| crystal | space group | case | theory | remark | result |
|---|---|---|---|---|---|
| Ni3Sn2Sb | Cmcm, #63 | - | r2SCAN | - | ΔHf -0.24 eV/atom |
| Cd6ZnS4Se3 | R3m, #160 | P atom occupying a S lattice site (PS) (site 3 of 4), on 1 of 12 sublattice sites | PBEsol | doubtful: it relaxed to a cell whose proportions differ from the given one's by over 8% | substitutional energy 2.28 eV |